Simulation summary

r2SCAN run on 3C-SiC (space group F-43m), interstitial O, neutral (remark: rough, as an atom is too loosely held to be harmonic) finished: O self-force constant along the softest principal axis = 1.6 eV/Å², O self-force constant in the principal direction of intermediate stiffness = 9.4 eV/Å², on-site spring constant k_max of oxygen in the direction of greatest stiffness = 69.3 eV/Å²
HSE06 run on c-BP, O_P defect, relaxed off-site O configuration, -1 charge state (remark: from a small supercell, whose images affect the defect strongly) finished: O self-force constant along the softest principal axis = 4.2 eV/Å², O self-force constant in the principal direction of intermediate stiffness = 9.5 eV/Å², on-site spring constant k_max of oxygen in the direction of greatest stiffness = 33.6 eV/Å²
HSE06 run on zinc-blende GaP (space group F-43m), interstitial O, charge -2 finished: O self-force constant (same in all directions) = 10.6 eV/Å²